Computed values

Crystal; Symmetry; Functional; Shear modulus of elasticity [GPa]; Elastic modulus (E) [GPa]
rhombohedral GaPSeSi; R3m, rhombohedral; r2SCAN+rVV10; 25; 62
tetragonal Ga5Ta2Zn; P-4m2, tetragonal; r2SCAN; 100; 244
LiAgTe; F-43m; r2SCAN+rVV10; 15; 41
SnAs; P63/mmc; r2SCAN; 44.5; 110
orthorhombic AlC4NSi4; Pmc2_1, orthorhombic; r2SCAN+rVV10; 184; 433
inverse spinel nickel manganite; P4_122, tetragonal; r2SCAN+U; 58; 158
tetragonal Hf7O16Sn; I-4m2, tetragonal; PBEsol; 46; 128
TlCu4TeSe2; P4/mmm; r2SCAN; 19; 50
trigonal BaIr2Ra6Te2; P-3m1, trigonal; r2SCAN+rVV10; 7; 19
RuZn5; I4/m; PBEsol; 53; 140
trigonal GaMgRh; P-3m1, trigonal; r2SCAN; 47; 124
tetragonal Co4Ga5Pt; P4/mmm, tetragonal; r2SCAN; 68; 182
Cu3ZrO4; C2/m; r2SCAN+U; 29; 78
tetragonal ordered MoAlGe0.5Si0.5; P4mm, tetragonal; r2SCAN; 80; 208
tetragonal Ge2InTb2; P4/mbm, tetragonal; r2SCAN; 37; 96
trigonal Au2Zn3; P-3m1, trigonal; r2SCAN+rVV10; 23; 66
LaCu2O4; C2/m; r2SCAN+U; 42.5; 109
MnP-type nickel germanide; -; r2SCAN; 71; 184
monoclinic Mg3O6W; P2_1/c, monoclinic; r2SCAN+U; 89; 224
rhombohedral LaMgY2; R-3m, rhombohedral; r2SCAN; 22; 55
B2 CoFe; Pm-3m, cubic; r2SCAN; 119; 297
orthorhombic DyGa4Ni; Cmcm, orthorhombic; r2SCAN; 53; 136
cubic AuPRa2; Fm-3m, cubic; r2SCAN; 22; 56
tetragonal ordered Hf0.5Zr0.5Cl4; I-4m2, tetragonal; r2SCAN+rVV10; 29; 73